[r2SCAN+rVV10] YAg2 in I4/mmm: B_0 = 87 GPa
[r²SCAN] Ca2GaPN4(100) surface in I-4: ionization potential (IP) = 4.9 eV
[r²SCAN] Nd7Ni5In6Ge3 in P-6, (10-10) surface: non-dissociative H2O adsorption energy with the r2SCAN functional = -0.92 eV
[r2SCAN+rVV10] Ba2MoO4 in I4/mmm: B_0 = 131 GPa